Simulation summary

At the HSE level, Pd substituting for Ag in Ca2Ag2Al3 [C2/m] (1 in 12) shows an average DOS within approximately ±0.4 eV of the Fermi level of 0.389 states/eV per atom.